{"compound": "orthorhombic Cd3Zn2Se2Te3", "space_group": "Imm2", "method": "PET-OMAD-S (machine-learned potential)", "enthalpy of formation [eV per atom]": -0.45}
{"compound": "triclinic Ge6S3SeTe2", "space_group": "P1", "system": "As-for-Te substitution (site 1 of 2), 1 in every 4 substituted", "method": "DFT (LDA)", "energy of substitution [eV]": 0.19}
{"compound": "orthorhombic KNaAu2Se2", "space_group": "Amm2", "system": "neutral Se on the Au site, calculated in a cell of 24 atoms", "method": "DFT-r2SCAN", "total magnetization of the cell [μB]": 1, "max. atomic spin moment ms [μB]": 0.196}
{"compound": "AlB2AsPSb", "space_group": "Cm", "method": "DFT-HSE06", "G_VRH [GPa]": 78.14, "Hill-averaged Young's modulus [GPa]": 187.9, "mixing energy relative to AlB2P2Sb and AlB2As2Sb in the P3m1 structure [meV atom⁻¹]": 1.108, "Poisson's ratio (Hill)": 0.203, "HV (empirical estimate) [GPa]": 11.80, "longitudinal wave velocity of the polycrystalline aggregate [km s⁻¹]": 6.897}
{"compound": "La4Sc", "space_group": "I4/mmm", "system": "(101) surface, 7.2 Å film", "method": "r2SCAN+SOC", "DOS near EF (about ±0.2 eV) [states/eV per atom]": 1.637}
{"compound": "monoclinic In3Ga2P2As3(010) slab", "space_group": "Cm", "system": "4.1 Å thick", "method": "DFT-HSE06", "E_vac − E_CBM [eV]": 3.35}
{"compound": "orthorhombic Hf3GaC", "space_group": "Cmcm", "system": "Mn-for-Hf substitution (14-fold site), dopant: Mn, 8.33%", "method": "DFT-HSE06", "DOS near EF (about ±0.4 eV) [states/eV per atom]": 0.407, "spin polarization near EF [%]": 4.31, "total magnetization of the cell [μB]": 3.274, "max. atomic spin moment ms [μB]": 3.624}
{"compound": "pyrite-type platinum dinitride", "method": "DD-r2SCANH", "calculated width of the largest electronic gap close to EF [eV]": 1.988, "calculated highest occupied to lowest unoccupied eigenvalue gap [eV]": 1.988}
{"compound": "hexagonal LaPtPdIn(10-10) slab", "space_group": "P6_3mc", "system": "12.0 Å thick", "method": "optB86b-vdW", "DOS near EF (about ±0.2 eV) [states/eV per atom]": 0.598}
{"compound": "cubic Te (tellurium)", "space_group": "Pm-3m", "system": "(001) face, 9.5 Å thick", "method": "DFT (LDA)", "remark": "doubtful", "work function φ [eV]": 4.66, "experiment": "Te (A8, P3121): work function 4.73 eV (thermionic)"}
{"compound": "cubic TaV2Ru(110) slab", "space_group": "F-43m", "system": "6.5 Å thick", "method": "DFT-PBEsol", "work function φ [eV]": 4.71}
{"compound": "tetragonal Hf4IrAs", "space_group": "P4/mcc", "system": "P-for-As substitution, 1 in every 4 substituted", "method": "DFT-HSE06", "DOS near EF (about ±0.4 eV) [states/eV per atom]": 0.653}
{"compound": "rhombohedral Mg3InAlO6", "space_group": "R3m", "system": "neutral Mg self-interstitial, calculated in a cell of 33 atoms", "method": "TASK", "calculated width of the largest electronic gap close to EF [eV]": 1.596, "calculated highest occupied to lowest unoccupied eigenvalue gap [eV]": 1.580}
{"compound": "geikielite (magnesium metatitanate)", "system": "Ga-for-Mg substitution, 1 in every 8 substituted", "method": "DFT-r2SCAN", "unit-cell parameter a [Å]": 5.052, "lattice parameter c [Å]": 13.85, "mean distance between the dopant and its 6 nearest neighbours [Å]": 2.025, "relative change in mean atomic volume [%]": -0.304}
{"compound": "monoclinic La8SbPTe6", "space_group": "C2/m", "method": "DFT-r2SCAN", "enthalpy of formation [eV per atom]": -1.82}
{"compound": "Nb2CoAl3", "system": "(10-10) thin film, thickness t ≈ 13 Å (ordered-cell indices), Si substitution at the outermost Al sites", "method": "DFT-PBEsol", "avg. NN distance rNN [Å]": 2.524, "z_max − z_min of the atomic positions [Å]": 11.64, "separation between a replacement atom and the closest atom in the rest of the thin film [Å]": 2.283}
{"compound": "cubic YB6 (yttrium hexaboride)", "space_group": "Pm-3m", "system": "Nb-for-Y substitution, 1 in every 8 substituted", "method": "DFT-PBEsol", "DOS near EF (about ±0.4 eV) [states/eV per atom]": 0.138}
{"compound": "monoclinic Zn4HfSnO8", "space_group": "P2/m", "system": "S-for-O substitution (next to 2 Sn and 2 Zn), 1 in every 16 substituted", "method": "DFT-HSE06", "calculated width of the largest electronic gap close to EF [eV]": 2.896, "calculated highest occupied to lowest unoccupied eigenvalue gap [eV]": 2.896}
{"compound": "tetragonal Ba2SrPd4Sn3", "space_group": "P-4m2", "method": "DFT-r2SCAN", "DOS near EF (about ±0.4 eV) [states/eV per atom]": 0.571}
{"compound": "Ti6CBi2", "space_group": "I4/mmm", "system": "(101) surface, 19.4 Å film", "method": "SOGGA", "remark": "doubtful: the average over energy may be far from the value at the Fermi level itself, and can even change the other way", "DOS near EF (about ±0.2 eV) [states/eV per atom]": 1.067}
{"compound": "tetragonal GaTaO4 (gallium orthotantalate)", "space_group": "I4_1md", "system": "(100) face, 9.8 Å thick", "method": "HLE16", "ionization potential [eV]": 9.01}
{"compound": "orthorhombic CaIrO3 (calcium iridate)", "space_group": "Cmcm", "system": "S-for-O substitution (4-fold site), 1 in every 18 substituted", "method": "SevenNet-l3i5 (machine-learned potential)", "energy of substitution [eV]": 3.31}
{"compound": "tetragonal ordered YTe0.5Se0.5", "space_group": "P4mm", "system": "neutral Se on the Te site, calculated in a cell of 32 atoms", "method": "r2SCAN+SOC", "DOS near EF (about ±0.4 eV) [states/eV per atom]": 0.490}
{"compound": "monoclinic Zr2SSeTe2", "space_group": "Pm", "system": "two-dimensional structure, 1-layer", "method": "r2SCAN+rVV10+SOC", "work function φ [eV]": 4.92}